Simulation summary

[HISS] 2Si+1Ga-backed N dangling-bond trap near Si3N4 on polar-face GaN, 1.1 Å into the amorphous Si3N4 from interface 1, the Ga face, (0001), of GaN against Si3N4, total charge 0, reaction: N• + H2 → N-H + H (remark: one path at one site in one model; the released atom ends up bonded, not free; an end point may not be fully relaxed; more than one step, with one saddle converged; not checked against measurements): apparent reaction barrier measured from the isolated neutral dangling bond and gaseous H2 = 2.02 eV
[DFT-r2SCAN] Si DB backed by three C atoms near the 4H-SiC(1-100)/SiO2 interface, 0.3 Å into the 4H-SiC from interface 2, total charge 0, reaction: Si• + H2 → Si-H + H (remark: one path at one site in one model; a doubtful saddle; no saddle lies above both ends; the same calculation in HSE06 missed its lab check): apparent reaction barrier measured from the isolated neutral dangling bond and gaseous H2 = 0.87 eV